Computed values

Ca on Ga's site next to Cd on Ga's site in wurtzite GaN (space group P63mc) (charge -1, spin 1/2, about Cs symmetry, nucleus: Ga with 4 N at 1.90 to 1.94 Å, 1.9 Å from the atom with the most spin, mean of 2 alike) was studied in HSE06, where its nuclear quadrupole coupling constant (NQCC) of gallium-69 equals 11.5 MHz, its asymmetry parameter η equals 0.53, its net spin within the atom's Voronoi cell equals -0.006 electrons, its site-projected net spin of s character (PAW sphere) equals -0.005 electrons, its net p-electron spin within the atom's projector augmented-wave sphere equals -0.012 electrons and its integrated d spin density inside the atomic PAW sphere equals 0.009 electrons.